r2SCAN+rVV10 predicts that an N atom (bonded to H and 2 C, and to Mo of the surface) of intact adsorbed HNEt2 on bare Mo(110) surface (surface coverage 0.89 nm⁻²) has a nitrogen–hydrogen bond length of 1.02 Å, a shortest N–C bond of 1.48 Å, a maximum bond distance r_max(N–C) of 1.49 Å, a distance from adsorbate N to the bonded surface Mo atom of 2.33 Å and a Δz above the uppermost heavy atom of the adsorbate-free surface of 2.4 Å. r2SCAN+rVV10 predicts that an N atom (in a molecule with no bond to the surface; bonded to 2 H and C; accepting an H bond from O, donating an H bond to O) of intact adsorbed tBuNH2 on α-cristobalite SiO₂(101) surface with 4.9 single silanol groups per nm² (surface coverage 0.61 nm⁻²) has a nitrogen–hydrogen bond length of 1.02 Å, a nitrogen–carbon bond length of 1.49 Å, a H···A hydrogen-bond length (accepted from O) of 1.53 Å, a d(H···O) of the donated H-bond of 2.21 Å and a Δz above the uppermost heavy atom of the adsorbate-free surface of 1.5 Å. r2SCAN+rVV10 gives a surface N atom (bonded to 2 H and Si, and to In of the adsorbate; 0.1 Å below the adsorbate-free surface's top heavy atom) beside the adsorbed product of the step N-H* + InMe3 → N-InMe2* + CH4 on Si(100)-(2×1) slab with one NH₂ at the same end of every dimer in a row and one H at the opposite end (surface coverage 0.85 nm⁻²) (remark: the product may have lower forms) a nitrogen–hydrogen bond length of 1.02 Å, a nitrogen–silicon bond length of 1.81 Å and a N–In bond length to the adsorbate of 2.44 Å. r2SCAN+rVV10 predicts that an N atom (in NH; bonded to H, and to 3 Pt of the surface) of the adsorbed product of the step NH2* → NH* + H* (earlier: NH2 is adsorbed alone) on bare Pt(111) surface (surface coverage 0.94 nm⁻²) (remark: the program warned about the relaxation's electronic state; the product may have lower forms) has a nitrogen–hydrogen bond length of 1.02 Å, a distance from adsorbate N to the bonded surface Pt atom of 1.99 Å and a Δz above the uppermost heavy atom of the adsorbate-free surface of 1.1 Å. r2SCAN+rVV10 gives an N atom (bonded to 2 H and N) of intact adsorbed N2H4 on bare, unpassivated (110) In₀.₅Ga₀.₅As (surface coverage 0.69 nm⁻²) (remark: the alloy is an ordered stand-in) a nitrogen–hydrogen bond length of 1.02 Å, an interatomic distance between bonded N atoms of 1.46 Å and a Δz above the uppermost heavy atom of the adsorbate-free surface of 1.9 Å. r2SCAN+rVV10 predicts that a surface N atom (bonded to H and 3 Ga; level with the adsorbate-free surface's top heavy atom) beside the adsorbed product of the step N2H4 → NHNH2* + H* (N2H4 dissociates at a bond to H) on bare, unpassivated (10-10) GaN (surface coverage 1.01 nm⁻²) (remark: the product may have lower forms) has a nitrogen–hydrogen bond length of 1.02 Å, a shortest N–Ga bond of 1.94 Å and a maximum bond distance r_max(N–Ga) of 1.96 Å.